Computed values

With r2SCAN, we obtain for the (110) facet of tetragonal Ti₅Co₄Al (space group No. 123) (8.1 Å thick film) (remark: doubtful) a surface energy γ of 2.17 J/m2.
Calculations on tetragonal Ag₆GeSO₈ (space group No. 141) with r2SCAN yield a formation energy of -0.89 eV per atom.
Calculations on monoclinic SnGeSe₂ (space group No. 14) with B3LYP yield a calculated maximum bandgap in the neighbourhood of the Fermi energy of 1.842 eV and a calculated gap between the highest occupied and lowest unoccupied levels of 1.842 eV.
With r2SCAN+D3(BJ), we obtain for a free-standing 2D crystal of monoclinic Zr₂Se₃Te (space group No. 12) (1 ML) an electron affinity χ of 5.03 eV.
Calculations on the (010) surface of InGa3AlSb5 (space group Cm) (8.8 Å film) with PET-OMat-S (machine-learned potential) yield a surface energy γ of 0.43 J/m2.
Calculations on orthorhombic Fe₆Pt₅Ni (space group No. 71) with EAM (force field) yield a Voigt–Reuss–Hill shear modulus of 49.12 GPa, a Young's modulus E in the Hill approximation of 135.9 GPa, a Hill-averaged Poisson ratio of 0.383, a polycrystalline P-wave velocity of 4.132 km s⁻¹, a polycrystalline shear wave velocity of 1.799 km s⁻¹ and a θD from the mean sound velocity of 260.8 K.
With PBEsol, we obtain for the (112̄0) facet of rhombohedral CaLaAsSe (space group No. 160) (10.7 Å thick film) an electron affinity χ of 3.18 eV.
With r2SCAN, we obtain for a neutral vacancy on the tungsten sublattice (V_W) in tetragonal ditungsten boride (space group No. 140) (24-atom supercell) a mean radial displacement of the defect's first coordination shell (positive outward) of -0.036 Å and a maximum atomic displacement in the host lattice of 0.111 Å.
Calculations on Ca2Rh2SnSiN2 (space group P21/m) with HSE06 yield a density of electronic states g(E) within roughly 0.4 eV on either side of the Fermi level of 0.144 states/eV per atom.
With vdW-DF-cx, we obtain for a nitrogen substitutional on oxygen (N_O) in cubic Sr₃AlO (space group No. 221) (sublattice concentration 1/8) (remark: doubtful: it includes the strain energy of another functional's geometry) a substitutional energy of 3.74 eV.
Calculations on a neutral vacancy on the silver sublattice (V_Ag) (site 2 of 4) in monoclinic Sr₃MgAg₈ (space group No. 8) (36-atom supercell, referenced to the pure elements) with HSE06 (remark: doubtful: it includes the strain energy of another functional's geometry) yield an E_f of 0.78 eV.
Calculations on a hafnium substitutional on vanadium (Hf_V) in tetragonal V₄Co₅Sb₅ (space group No. 82) (sublattice concentration 1/8) with PBEsol yield a substitutional energy of -0.34 eV.